Computed values

1. cubic Y₂O₃ in Ia3̄, Y vacancy, charge -2, spin 1/2, on the Y site with 6 O at a mean 2.28 Å, about C1 symmetry, nucleus: Y with 6 O at 2.20 to 2.37 Å, 2.29 Å from the atom with the most spin: hybrid DFT (HSE06) (remark: this charge is never the stable one; the isotropic part lacks core polarization) isotropic HFCC of ⁸⁹Y 7.58 MHz, ⁸⁹Y dipolar hyperfine coupling constant T (A∥ = A_iso + 2T) -0.16 MHz